Simulation summary

Task: estimate the r2SCAN+rVV10 result for a Br atom (bonded to Si of the surface; one of 2 alike) of reacted Br2 (split into 2 × Br (on Si)) on pristine p(2×2)-reconstructed Si(100) with buckled dimers (at a coverage of 0.85/nm²) (remark: other products may be lower).
Answer: length of the Br-Si bond to the substrate 2.24 Å and vertical distance above the highest heavy atom of the adsorbate-free surface 1.8 Å